Computed values

According to SevenNet-0 (machine-learned potential), TaNbCo<sub>2</sub>Ge<sub>2</sub> (P-4m2) has an E<sub>mix</sub> (ref. NbCoGe and TaCoGe, both F-43m) of -2.462 meV atom⁻¹.